{"formula": "monoclinic Hf2 O8 Ti1 Zr1", "sg": "#8", "case": "under 8 GPa pressure", "xc": "PBEsol", "mean electron effective mass [electron masses]": 0.92}
{"formula": "Sc2AlGaN4", "sg": "P-1", "case": "P-1 order with 80% unlike pairs", "xc": "PBEsol", "mean electron effective mass [electron masses]": 0.39}
{"formula": "TiF2Cl2", "sg": "Cmmm", "case": "+1% biaxial strain in the (010) plane", "xc": "LDA", "remark": "doubtful", "mean electron effective mass [electron masses]": 1.42}
{"formula": "Sr2HfZrO6", "sg": "Pmm2", "case": "on the lattice of Sr2HfTiO6", "xc": "PBEsol", "mean electron effective mass [electron masses]": 0.58}
{"formula": "hexagonal Al1 B5 N6", "sg": "#189", "xc": "rev-vdW-DF2", "mean electron effective mass [electron masses]": 1.00}
{"formula": "BaMgSe2O7", "sg": "Ama2", "xc": "PBE", "mean electron effective mass [electron masses]": 0.80}
{"formula": "Ga1 In1 Se1 Te1", "case": "isolated sheet", "xc": "SCAN", "mean electron effective mass [electron masses]": 0.16}
{"formula": "lanthanum zirconate pyrochlore", "case": "[001] axis strained uniaxially by +4.5%", "xc": "r2SCAN", "mean electron effective mass [electron masses]": 0.94}